monoclinic HfZr3S6 (010) surface (No. 12), 21.3 Å film; SG4; work function: 3.91 eV
YZr2N3 (I4/mmm); DFT-r2SCAN; lattice parameter a: 3.310 angstrom; unit-cell parameter c: 14.02 angstrom
orthorhombic WNi2Co (No. 40); DFT-HSE06; calculated E_gap: 0.00 eV
tetragonal Fe2Rh8Zn2SnPb3 (No. 139); DFT-HSE06; net magnetic moment μ: 0.54 μB/atom
hexagonal Y2PdAs2 (11-20) surface (No. 186), 4.2 Å film; DFT-PBEsol; ⟨dNN⟩: 2.696 angstrom; slab thickness between the outermost nuclei: 2.351 angstrom; closest atom–atom distance: 2.550 angstrom
tetragonal Na2NiH4 (No. 139), nickel-site zinc (Zn(Ni)), 1 in 9; DFT (LDA); DOS within ~0.4 eV of EF: 0.150 states/eV per atom
monoclinic Zr2GaSe3S (No. 12); BLYP (remark: doubtful: it includes the strain energy of another functional's geometry); mixing enthalpy with respect to P2/m Zr2GaSe4 and P2/m Zr2GaS4: 4.310 meV per atom
hexagonal Ba2Zn2SiSn (No. 187); DFT-r2SCAN; atomic volume: 29.4 Å³ per atom
Pb3ZrTi2O9 (Pm); DFT-r2SCAN; lattice parameter a: 5.838 angstrom; unit-cell parameter b: 3.981 angstrom; unit-cell parameter c: 8.983 angstrom; conventional-cell β: 104.9 degrees
tetragonal Cs2TlVSe4 (No. 121), thallium-site lead (Pb(Tl)), 1 in 4; PBEsol+DMFT; largest local d moment surviving at long times in the paramagnet: 0.805 μ_B; instantaneous d-shell moment (maximum over sites): 1.834 μ_B
Cs2AgBiCl6 (I4/m); DFT-PBEsol; Voigt–Reuss–Hill shear modulus: 7.26 GPa; E_VRH: 20.08 GPa; single-crystal elastic constant C11: 37.89 GPa; single-crystal elastic constant C12: 21.78 GPa; single-crystal elastic constant C13: 23.83 GPa
rhombohedral La6RhCo (No. 148), rhodium-site nickel (Ni(Rh)), 1 in 4; DFT-r2SCAN; lattice parameter a: 6.845 angstrom; unit-cell parameter c: 19.78 angstrom; mean distance between the dopant and its 6 nearest neighbours: 2.847 angstrom; relative change in volume per atom: -1.335 %